First-principles data

- (11-20) BaPdSbO6 surface in P312, 10.5 Å thin film: PBEsol ionization energy 6.60 eV
- Ti3MoAl2 in P-3m1, Ti_{Mo}⁰, 54-site supercell: PBEsol density of states within about 0.4 eV of the Fermi level 0.660 states/eV per atom
- (1 0 0) InAsO4 surface in I41/amd, 10.3 Å thin film: HSEsol ionization energy 9.08 eV
- (0 0 1) Hf2CrN3 surface in Immm, 18.4 Å thin film: r2SCAN+rVV10 density of states within about 0.2 eV of the Fermi level 0.234 states/eV per atom, spin polarisation near the Fermi level 2.12 %, largest spin moment on one atom 2.683 μB
- (1 0 0) GaTaO4 surface in Pna21, 8.4 Å thin film: TM ionization energy 7.11 eV
- Nb3Te4 in P63/m: r²SCAN density of states within about 0.4 eV of the Fermi level 0.416 states/eV per atom
- InGa2AlP4 in P-42m, Hg_{Ga}, 1-in-8 replacement: r²SCAN (remark: doubtful) substitution energy 2.08 eV
- FeRuAg2O8 in I-4: PBEsol+DMFT calculated band gap 0.00 eV